At the r2SCAN level, Sc₂PO (No. 166) shows a spectral reflectance R(λ) at 450 nm of 34 %, a spectral reflectance R(λ) at 550 nm of 27 %, a spectral reflectance R(λ) at 633 nm of 34 % and a spectral reflectance R(λ) at 650 nm of 33 %.